Computed values

HfO$_{2}$ in the tetragonal P42/nmc structure with Gd replacing 12.5% of the cations and F replacing 6.25% of the anions, σ = 0, single SQS configuration, Hf$_{28}$Gd$_{4}$O$_{60}$F$_{4}$ | r2SCAN+rVV10 (remark: the tetragonal cell is distorted, and is tetragonal only on average) | effective coordination number of fluorine: 3.0 | d$_{mean}$(F), bond length: 2.237 Å